Calculations on an N atom (bonded to 2 C and Hf, and to Si of the surface) of intact adsorbed Hf(NMe2)4 on amorphous Si3N4 terminated with 4.3 F and 4.3 NH per nm² (coverage 0.86 per nm²) with HSE06 ΔSCF on r²SCAN+rVV10 geometries (remark: its lab check passed, but had no case like this; one small patch, and a learned potential made the glass; the surface is metastable, as it has a lower form) yield a N 1s core-level binding energy (CLBE, from the surface's pre-adsorption vacuum level, aligned to one measured peak) of 403.90 eV and a N 1s binding energy shift relative to the substrate peak of 0.99 eV.
Calculations on an N atom (bonded to H and 2 Si, and to Ga of the surface) of intact adsorbed SiMe3(NHSiMe3) on clean GaAs(110) surface (coverage 0.74 per nm²) with HSE06 ΔSCF on r²SCAN+rVV10 geometries (remark: its lab check passed, but had no case like this) yield a N 1s core-level binding energy (CLBE, from the surface's pre-adsorption vacuum level, aligned to one measured peak) of 403.70 eV.
With PBEsol ΔSCF on r²SCAN+rVV10 geometries, we obtain for an N atom (in N2, which has no bond to the surface; bonded to N; accepting an H bond from O; one of 2 alike) of reacted N2O (split into N2 (with no bond to the surface) and O (on Si)) on dimer-reconstructed Si0.5Ge0.5(100) bearing OH on Si and H on Ge in all dimers, in an alternating left-right pattern along the row (coverage 0.82 per nm²) (remark: one random arrangement of the alloy; other products may be lower; less sure, as electrons probably drifted into a level that the hole pulls down; a charge-transfer final state, so the main line may lie higher) a N 1s core-level binding energy (CLBE, from the surface's pre-adsorption vacuum level, aligned to one measured peak) of 405.67 eV.
Calculations on an N atom (bonded to 2 C, and to Al of the surface) of intact adsorbed pyridine on bare α-Al2O3(1-102) (coverage 0.82 per nm²) with HSE06 ΔSCF on r²SCAN+rVV10 geometries yield a N 1s core-level binding energy (CLBE, from the surface's pre-adsorption vacuum level, aligned to one measured peak) of 405.63 eV.
Calculations on an N atom (in C6H16HfN2; bonded to 2 C and Hf) of the adsorbed product of the step O-H* + O-Hf(NEtMe)3* → (O)2Hf(NEtMe)2* + HNEtMe (earlier: Hf(NEtMe)4 binds at O-H and loses NEtMe as HNEtMe) on amorphous InGaZnO4 with a surface OH density of 6.9 nm⁻² (coverage 0.86 per nm²) with PBEsol ΔSCF on r²SCAN+rVV10 geometries (remark: its lab check passed, but had no case like this; one small patch, and a learned potential made the glass; the surface is metastable, as it has a lower form; the product may have lower forms) yield a N 1s core-level binding energy (CLBE, from the surface's pre-adsorption vacuum level, aligned to one measured peak) of 402.96 eV.
With PBEsol ΔSCF on r²SCAN+rVV10 geometries, we obtain for an N atom (in C6H8N, which has no bond to the surface; bonded to 3 H and C; donating 3 H bonds to O) of reacted aniline (turned into C6H8N (with H from the slab, with no bond to the surface)) on GaN(0001) with 0.75 ML OH and 0.25 ML H2O together capping every top Ga atom (coverage 0.95 per nm²) (remark: its lab check passed, but had no case like this; the slab has an unscreened polarization field; the surface is metastable, as it has a lower form; the slab's own field lowers the top's lines by roughly 0.2 eV against the substrate's; other products may be lower) a N 1s core-level binding energy (CLBE, from the surface's pre-adsorption vacuum level, aligned to one measured peak) of 405.39 eV and a N 1s binding energy shift relative to the substrate peak of 3.02 eV.
With HSE06 ΔSCF, we obtain for an N atom (bonded to 3 Si at 1.73 to 1.75 Å; 2.7 Å from the defect's centre; 0.3 Å into the amorphous SiO2 from the interface) at a regular Si-Si bond with added O (charge 0; 1.1 Å into the Si from the interface) in a stack of nitrided Si(001)/SiO2 stack (remark: atoms' shifts narrowly missed their lab check; one small model of the interface) a N 1s peak position in binding energy (zero at the Si VBM, one-point experimental calibration) of 397.10 eV.
Calculations on an N atom (bonded to 6 Ti at 2.10 to 2.20 Å; 2.9 Å from the defect's centre; 4.3 Å into the electrode from the electrode's other outer plane) at O on N's site (4.3 Å into the electrode from the electrode's outer plane) in a stack of TiN(001)/monoclinic ZrO2(010)/TiN(001) capacitor with excess oxygen (5.5 atoms/nm²) with LAK ΔSCF on r²SCAN geometries (remark: atoms' shifts narrowly missed their lab check; one small model of the interface) yield a N 1s CEBE (zero at EF, scale calibrated to one measured line) of 397.07 eV and a N 1s BE shift vs. the mean BE inside the defect-free electrode of -0.05 eV.
Calculations on an N atom (bonded to H and 2 C, and to Cu of the surface) of intact adsorbed HNEtMe on Cu(111) (clean surface) (coverage 1.14 per nm²) with PBEsol ΔSCF on r²SCAN+rVV10 geometries (remark: its lab check passed, but had no case like this) yield a binding energy of the N 1s photoemission line (zero at the Fermi level, calibrated using one measured line) of 399.69 eV.
With r²SCAN ΔSCF on r²SCAN+rVV10 geometries, we obtain for a surface N atom (bonded to 2 H and Si, and to Al of the adsorbate; donating an H bond to N; 0.1 Å below the adsorbate-free surface's top heavy atom) beside intact adsorbed AlMe3 on NH2/H-terminated Si(100)-(2×1) (one of each per dimer, all NH2 on the same side of the dimer row) (coverage 0.85 per nm²) (remark: its lab check passed, but had no case like this) a N 1s core-level binding energy (CLBE, from the surface's pre-adsorption vacuum level, aligned to one measured peak) of 403.18 eV.
With PBEsol ΔSCF on r²SCAN+rVV10 geometries, we obtain for an N atom (in C12H35HfN4; bonded to H, 2 C and Hf; donating an H bond to O; one of 3 alike) of reacted Hf(NEtMe)4 (turned into C12H35HfN4 (with H3 from the slab, on O)) on TiN(111) with a complete O monolayer at the would-be N positions and 1/3 ML of H bound to O (coverage 0.62 per nm²) (remark: its lab check passed, but had no case like this; an idealized termination; other products may be lower; the hole is probably overscreened in this small cell) a binding energy of the N 1s photoemission line (zero at the Fermi level, calibrated using one measured line) of 400.85 eV and a N 1s binding energy shift relative to the substrate peak of 3.42 eV.
With PBEsol ΔSCF on r²SCAN geometries, we obtain for an N atom (bonded to 5 Ta at 2.11 to 2.28 Å; 2.5 Å from the defect's centre; in the electrode's outer plane) at interstitial O (1.9 Å into the amorphous HfO2 from the electrode's outer plane) in a stack of amorphous HfO2 sandwiched between TaN(001) electrodes with 4.8 additional O atoms/nm² (remark: atoms' shifts narrowly missed their lab check; one small model of the interface; the stack has a lower, rebuilt form; includes a wider rearrangement of the stack) a N 1s CEBE (zero at EF, scale calibrated to one measured line) of 397.83 eV, a N 1s BE shift vs. the mean BE inside the defect-free electrode of -0.47 eV, a nitrogen 1s chemical shift excluding final-state screening, referred to the average photoemission line inside the electrode when the defect is not present of -0.53 eV and a core-hole relaxation part of the N 1s chemical shift with respect to the average line inside the electrode in the pristine structure of 0.06 eV.
With r²SCAN ΔSCF on r²SCAN+rVV10 geometries, we obtain for an N atom (in C8H25N4Sn; bonded to H, 2 C and Sn) of reacted Sn(NMe2)4 (turned into C8H25N4Sn (with H from the slab, on Hf and O)) on hydroxylated m-HfO2(-111) with 2.3 terminal OH, 2.3 bridging OH and 2.3 H2O per nm² (coverage 0.76 per nm²) (remark: its lab check passed, but had no case like this; other products may be lower) a N 1s core-level binding energy (CLBE, from the surface's pre-adsorption vacuum level, aligned to one measured peak) of 404.85 eV.
Calculations on an N atom (bonded to 2 C and Hf; one of 2 alike) of intact adsorbed Hf(NEtMe)4 on bare C54-TiSi2(001) (coverage 0.64 per nm²) with RPBE ΔSCF on r²SCAN+rVV10 geometries (remark: its lab check passed, but had no case like this; the thin slab distorts; the surface is metastable, as it has a lower form; the hole is probably overscreened in this small cell; a charge-transfer final state, so the main line may lie higher) yield a binding energy of the N 1s photoemission line (zero at the Fermi level, calibrated using one measured line) of 398.22 eV.
With PBEsol ΔSCF on r²SCAN+rVV10 geometries, we obtain for an N atom (bonded to 2 H and C, and to Mo of the surface; donating an H bond to O) of intact adsorbed (3-aminopropyl)triethoxysilane on Mo(110) (clean surface) (coverage 0.65 per nm²) (remark: its lab check passed, but had no case like this) a binding energy of the N 1s photoemission line (zero at the Fermi level, calibrated using one measured line) of 400.11 eV.
With PBEsol ΔSCF on r²SCAN+rVV10 geometries, we obtain for an N atom (bonded to 2 H and N, and to Zr of the surface; donating an H bond to O) of intact adsorbed N2H4 on bare, unpassivated (-111) surface of the monoclinic polymorph of ZrO2 (coverage 0.75 per nm²) (remark: its lab check passed, but had no case like this) a N 1s core-level binding energy (CLBE, from the surface's pre-adsorption vacuum level, aligned to one measured peak) of 406.25 eV.